Simulation summary

K2P2Rb2Zn (space group R3m) | B3LYP | calculated band gap: 2.0 eV
AgBaSi, (11-20)-oriented slab, about 11 Å thick (on the ordered crystal's own axes), with Cu for the outermost Ag | HSE06 | calculated band gap: 0.0 eV
Pd8Pt2Rh (space group C2/m), (1 1 0) slab, 11.2 Å film | r²SCAN | mean distance to the nearest neighbour: 2.686 Å | distance between the film's outermost nuclei: 10.60 Å | shortest distance between two atoms: 2.638 Å
AlPb2Ti5 (space group I4/mcm) | HISS | calculated band gap: 0.0 eV
CNTa2 (space group P-6m2), neutral vacant tantalum site (Va_Ta), 36-atom cell, from the pure elements | PET-OMat-S (machine-learned potential) | formation energy: 4.9 eV
CaMgPd (space group Pnma) | r²SCAN | volume: 22 Å³ per atom
C5HfNbTi3 (space group R3m), neutral hydrogen interstitial defect (H_i), 40-atom cell | HSE06 | density of states within about 0.4 eV of the Fermi level: 0.175 states/eV per atom
CrFe3Ta4 (space group P4/mmm), neutral carbon interstitial defect (C_i), 32-atom cell | MS1 | density of states within about 0.4 eV of the Fermi level: 0.705 states/eV per atom | spin polarisation near the Fermi level: 34.05 % | net spin moment of the cell: 9.819 μB | largest spin moment on one atom: 1.555 μB
Ge3NiPt2Ti3 (space group P3m1), (11-20) slab, 4.1 Å film | r²SCAN | electron affinity: 4.1 eV
Al3Co3Ni (space group R3m) | PBEsol | density of states within about 0.4 eV of the Fermi level: 1.009 states/eV per atom | spin polarisation near the Fermi level: -37.53 % | largest spin moment on one atom: 1.292 μB
Ba3O9TaZr2 (space group P-3m1), chlorine incorporated on the oxygen sublattice (Cl_O) (next to 2 Zr), 1 in 18 | rev-vdW-DF2 (remark: doubtful: it includes the strain energy of another functional's geometry) | substitution energy: 4.3 eV
Cd2OS (space group I-42d), (1 1 0) slab, 5.8 Å film | HSE06 | ionization potential: 6.4 eV
C6Mo3Si2Ti (space group P3m1), niobium incorporated on the titanium sublattice (Nb_Ti), 1 in 4 | r²SCAN | lattice constant a: 3.160 Å | lattice constant c: 16.69 Å | mean distance from the doped site to its 4 nearest neighbours: 2.041 Å | change in volume per atom: 0.327 %
Hg3STe2 (space group Imm2), (100) surface, 11.2 Å film | r²SCAN | electron affinity: 4.6 eV
ordered InP0.5Sb0.5 (space group P-3m1) | HISS | density of states within about 0.4 eV of the Fermi level: 0.314 states/eV per atom
CoCu2 (space group P2/m), (0 0 1) slab, 18.5 Å film | HSEsol | net magnetic moment: 0.7 μB per atom
Ir5Rh (space group Amm2), (1 1 0) slab, 5.8 Å film | r²SCAN (remark: doubtful: it includes the strain energy of another functional's geometry) | surface energy: 2.6 J/m²
Cu2SnTe3 (space group Imm2), mercury incorporated on the copper sublattice (Hg_Cu), 1 in 10 | HSE06 | density of states within about 0.4 eV of the Fermi level: 0.221 states/eV per atom
Hf2Ga2Al (space group P4/mbm), neutral Ga vacancy, 40-atom cell | r²SCAN | mean outward shift of the defect site's first shell of neighbours: -0.088 Å | largest shift of a host atom: 0.189 Å
SrSn2Se3, (010) film, about 11 Å thick (on the ordered crystal's own axes), with S for the outermost Se | HSE12 | ionization potential: 4.6 eV
ordered In0.2Ga0.4Al0.4P (space group Cm) | r²SCAN | hole mass (harmonic mean over directions): 0.320 m_e
Y2IrNi (space group Fm-3m) | MACE-MPA-0 (machine-learned potential) | formation energy: -0.6 eV per atom
antiperovskite AlLa3N, gallium incorporated on the aluminum sublattice (Ga_Al), 1 in 8 | r²SCAN | substitution energy: -0.4 eV
Ta4GaGeC2 (space group P-6m2), (11-20) surface, 7.9 Å film | SevenNet-l3i5 (machine-learned potential) | surface energy: 2.1 J/m²
Mo2Se4Te2W (space group Cm), 2D form, 2 layers | r²SCAN | mean electron effective mass: 0.52 electron masses
RhCo2Ni3Al6 (space group Amm2), Pd substituting for Co (site 2 of 2), 1 in 4 | WC (remark: doubtful: it includes the strain energy of another functional's geometry) | substitution energy: -0.2 eV
ordered CsYS1.5Te0.5 (space group P3m1), (11-20) slab, 8.3 Å film | HSE06 | calculated smallest direct gap: 2.850 eV
Ru4V3Zn (space group R-3m), (11-20) slab, 8.4 Å film | WC | density of states within about 0.2 eV of the Fermi level: 0.798 states/eV per atom
Mg5Rh6Si (space group Cmmm) | PBEsol | density of states within about 0.4 eV of the Fermi level: 0.521 states/eV per atom
Sc2Pt5Zn, (100) film, about 8 Å thick (on the ordered crystal's own axes), with Ir for the outermost Pt | r²SCAN | work function: 4.0 eV
HfSc2Zn6 (space group P6/mmm), (10-10) slab, 6.4 Å film | HSE06 | density of states within about 0.2 eV of the Fermi level: 0.692 states/eV per atom
LaSiZn (space group I-4m2) | r²SCAN | volume: 22 Å³ per atom